DFT results

Formula & Space group & System & Theory & Remark & Result \\
\hline
HfNi2Si2 & I4/mmm & - & PBEsol & - & formation energy -0.83 eV/atom \\
VCuGa2 & P4/mmm & - & PET-OMAD-S (machine-learned potential) & - & shear modulus (Hill average) 73.44 GPa; Young's modulus (Hill average) 186.7 GPa; elastic constant C11 216.7 GPa; elastic constant C12 96.66 GPa; elastic constant C13 92.42 GPa; elastic constant C33 226.0 GPa \\
CdPb6Se7 & I4/mmm, No. 139 & +1% biaxial strain in the (110) plane, other dimensions held & ωB97X & doubtful: the k-mesh, or the interpolation on it, may be too coarse & theoretical band gap 7.77 eV \\
CdMgSr10 & I4/mmm, No. 139 & - & MACE-MPA-0 (machine-learned potential) & - & lowest optical phonon at the zone centre (negative if imaginary) 36.20 cm⁻¹ \\
NbZrSiC & P-6m2, No. 187 & - & LDA & - & volume 14.3 Å³/atom \\
TiNb3C4 & Cmmm, No. 65 & - & PBEsol & - & lattice constant a 6.244 Å; lattice constant b 8.828 Å; lattice constant c 3.121 Å; density 7.232 g/cm³; mean distance to the nearest neighbour 2.196 Å \\
CuAl2-type In2Cu & I4/mcm & - & AM05 & - & density of states within about 0.2 eV of the Fermi level 0.367 states/eV per atom \\
K4SiGeSb4 & I222, No. 23 & - & AM05 & - & volume 36.8 Å³/atom \\
Hf2SnSiO8 & Cmm2 & - & mBJ & - & hole mass (harmonic mean over directions) 2.442 m_e \\
AlGaIr2 & P4/mmm, No. 123 & - & vdW-DF-cx & without LO-TO splitting & highest zone-center phonon frequency 370 cm-1 \\
RuTeSe & Pmn21 & - & HSE06 & - & theoretical band gap 1.31 eV \\
TlPbCsCl6 & P312, No. 149 & +1% biaxial strain in the (11-20) plane & PBEsol & - & mean electronic relative permittivity 3.048; long-wavelength refractive index (mean over directions) 1.746 \\
YAgMgCa & F-43m, No. 216 & +1.2% uniaxial strain along [110] & MS2 & - & density of states within about 0.2 eV of the Fermi level 0.782 states/eV per atom; mean Fermi velocity 4.241 10⁵ m/s \\
Zn5MgSe6 & P3m1, No. 156 & - & PBEsol & without LO-TO splitting & highest zone-center phonon frequency 323 cm-1 \\
ZnPt3Sr2 & R-3m, No. 166 & - & TM & - & density of states within about 0.4 eV of the Fermi level 0.352 states/eV per atom \\
Y2AlGaO4S2 & I4mm & - & WC & - & volume 15.0 Å³/atom \\
AlScBa & P4/nmm, No. 129 & - & revTPSS & - & volume 32.3 Å³/atom \\
CuRhIr2 & Pmm2, No. 25 & - & LDA & - & theoretical band gap 0.00 eV \\
InBiTa2O8 & P-1 & +1.6% biaxial strain in the (001) plane & HSE06 & - & lowest optical phonon at the zone centre (negative if imaginary) 44.89 cm⁻¹ \\
Al3GaN4 & P-4m2, No. 115 & +1% biaxial strain in the (100) plane & r2SCAN & - & lattice constant c 8.875 Å; density 3.965 g/cm³; mean distance to the nearest neighbour 1.905 Å; shortest distance from Ga to its first shell of neighbours 1.952 Å; longest distance from Ga to its first shell of neighbours 1.959 Å; strain normal to the (100) plane -0.468 % \\
RuAg & P4/mmm & - & LDA & - & volume 14.6 Å³/atom \\
Ag3Sb & Pmmn, No. 59 & - & PBEsol & without LO-TO splitting & highest zone-center phonon frequency 147 cm-1 \\
SrN2 & I4/mmm, No. 139 & - & PBEsol & without LO-TO splitting & highest zone-center phonon frequency 1567 cm-1 \\
GaAl2As3 & C222 & - & r2SCAN & - & volume 22.8 Å³/atom \\